## tetragonal Hf2NbN3 [I4/mmm], -2.4% axial strain in the [001] direction
MACE-MPA-0 (machine-learned potential) results
strain energy per atom: 10.06 meV/atom
uniaxial stress σ (positive in tension): -12.18 GPa

## orthorhombic Sr2ZrSnO6 [Pmm2]
MACE-MPA-0 (machine-learned potential) results
ΔEf: -2.85 eV/atom

## orthorhombic NbWO4 [Cmmm], -0.75% axial strain in the [100] direction
DFT-PBE results
density of states within about 0.2 eV of the Fermi energy: 0.472 states/eV per atom

## ferrous chloride (FeCl2), 2D sheet, lattice fixed to that of MgCl2
AM05 results
work function Φ: 5.45 eV

## orthorhombic Sn2ZrTiO6 [Pmm2], +1.5% axial strain in the [010] direction
DFT (r2SCAN) results
lattice parameter along the a axis: 3.957 Å
b: 7.965 Å
c lattice constant: 4.385 Å
density: 5.678 g/cm³
mean nearest-neighbor separation: 2.001 Å
shortest center-to-vertex distance in the O coordination polyhedron: 1.725 Å

## SrTiGeO5 [P21/c], +2.4% biaxial strain in the (001) plane, other dimensions held
DFT-PBEsol results
remark: doubtful
orientationally averaged effective hole mass (harmonic average): 2.558 m_0

## monoclinic TiPtS2Se2 [P2/m]
PBE+D3(BJ) results
minimum optical phonon frequency ω_min at the Γ point (imaginary modes negative): -205.3 cm⁻¹

## SnBe4SSe4 [Imm2]
PET-MAD-S 1.6 (machine-learned potential) results
ΔEf: -0.73 eV/atom

## tetragonal CdZnS2 [P-4m2], -4.5% isotropic strain within the (001) plane
Stillinger-Weber (force field) results
atomic volume: 21.1 Å³/atom

## Mg2SnSiN4 [I-4], -1% biaxial strain in the (001) plane
DFT-PBEsol results
orientationally averaged effective hole mass (harmonic average): 1.108 m_0
strain energy per atom: 1.197 meV/atom
avg. in-plane stress (+ = tension): -1.530 GPa

## monoclinic CrNbS2Se2 [P2/m], under uniaxial strain of +2.4% in the [010] direction, other dimensions fixed
rev-vdW-DF2 results
theoretical band gap Eg: 0.00 eV

## orthorhombic ZrSiGe2 [Pmm2]
DFT-PBEsol results
density: 5.621 g/cm³
mean nearest-neighbor separation: 2.557 Å
lattice parameter along the a axis: 2.984 Å
b: 3.052 Å
c lattice constant: 8.582 Å
mean Zr-site bond distance (CN = 4): 2.716 Å

## MnSi [P213], on the lattice of MnGe
DFT-PBEsol results
spin polarization around the Fermi energy: -34.87 %
largest on-site spin moment: 1.120 μB
measured: unstrained MnSi (B20, P213): ordered moment = 0.4 μB (for Mn, approximate, low-temperature helical phase)

## Si3Ge3N8 [R3], +3% uniaxial strain along [0001]
hybrid DFT (HSE06) results
theoretical direct band gap: 4.300 eV

## β-Sn3N4 [P63/m]
DFT (LDA) results
atomic volume: 15.9 Å³/atom

## Y2GeSiO7 [Cm], -1.5% uniaxial strain along [001]
DFT-PBE results
electron band mass: 0.48 m_0

## tetragonal In2PAs [P-4m2], under 2 GPa pressure
optB88-vdW results
minimum optical phonon frequency ω_min at the Γ point (imaginary modes negative): 52.48 cm⁻¹

## monoclinic TiWAl6 [C2/m], -1.5% axial strain in the [010] direction
EAM (force field) results
atomic volume: 16.8 Å³/atom

## W2Se3Te [C2/m]
HSEsol results
theoretical direct band gap: 1.613 eV

## monoclinic LiAg7O4 [C2/m]
DFT-PBEsol results
atomic volume: 16.5 Å³/atom

## galena (lead(II) sulfide) [Fm-3m]
DFT (r2SCAN) results
remark: doubtful: it includes the strain energy of another functional's geometry
relative energy vs. the Cmcm polymorph: -22.36 meV/atom

## cubic TaRu3 [Pm-3m]
DFT-PBE results
minimum optical phonon frequency ω_min at the Γ point (imaginary modes negative): 116.4 cm⁻¹

## BaCaTi2O6 [P4mm], +1% biaxial strain in the (001) plane
DFT-PBE results
lattice parameter along the a axis: 5.588 Å
c lattice constant: 4.156 Å
density: 4.724 g/cm³
mean nearest-neighbor separation: 2.033 Å
shortest center-to-vertex distance in the Ca coordination polyhedron: 2.403 Å
d_max from Ca to its first coordination shell: 2.403 Å

## rhombohedral CdZnTe2 [R3m], under +3.38% shear between [1-100] and [11-20]
revPBE+D3(BJ) results
theoretical direct band gap: 0.744 eV

## molybdenum trichloride (MoCl3), 2D sheet, in-plane strain: +2.4%, biaxial
HSE06@PBE results
theoretical band gap Eg: 0.62 eV

## trigonal AgCuAl2 [P3m1]
DFT-PBE results
atomic volume: 15.6 Å³/atom

## orthorhombic Hf3VO8 [Amm2]
DFT-PBE results
magnetic moment: 0.08 μ_B/atom

## orthorhombic WVO4 [Cmmm]
MACE-MPA-0 (machine-learned potential) results
remark: doubtful: it relaxed to a cell whose proportions differ from the given one's by over 8%; without LO-TO splitting
highest-frequency Γ mode without LO–TO splitting: 786 cm⁻¹

## trigonal Mo3NbS4Se4 [P3m1]
GFN1-xTB (tight binding) results
atomic volume: 18.2 Å³/atom

## monoclinic HfGe2TiO8 [C2/m]
hybrid DFT (HSE06) results
theoretical band gap Eg: 3.10 eV

## rhombohedral LuAP (LuAlO3) [R32], lattice fixed to that of ScAlO3
DFT (r2SCAN) results
remark: without LO-TO splitting
highest-frequency Γ mode without LO–TO splitting: 792 cm⁻¹

## tetragonal TlInSSe [P4/mmm]
PET-OMAD-S (machine-learned potential) results
minimum optical phonon frequency ω_min at the Γ point (imaginary modes negative): 33.74 cm⁻¹